Calculated properties

| Crystal | System | Functional | Remark | log10(net TOF / s⁻¹) at 150 °C, without competing reactions | log10(net TOF / s⁻¹) at 250 °C, without competing reactions | log10(net TOF / s⁻¹) at 350 °C, without competing reactions | log10(net TOF / s⁻¹) at 450 °C, without competing reactions |
|---|---|---|---|---|---|---|---|
| bare WC(0001) with an outermost W layer | reaction Ru(tmm)(CO)3 → C7H5O3Ru* + H* (by C-H scission; Ru(tmm)(CO)3 = tricarbonyl(trimethylenemethane)ruthenium), 0.88 nm² slab cell, gas phase at 10 Pa | transition-state theory on rev-vdW-DF2//r²SCAN+rVV10 | this method missed its lab check on sticking probabilities; the adsorbed molecule has a nearly broken bond; with estimated vibrations | 4.2 | 4.2 | 4.1 | 4.1 |